First-principles data

[HSE06+D3] CdI2-type SiS2 (P-3m1): calculated bandgap = 2.27 eV
[GW (G0W0 from PBEsol)] MgHgCd₂Te₄ (Pmm2): calculated bandgap = 1.25 eV